Calculated properties

Q: What does rVV10 give for a neutral W vacancy (site 2 of 3) in W3VS5Se3 [P3m1] (36-atom cell, from the pure elements)?
A: The formation energy E_f is 4.94 eV.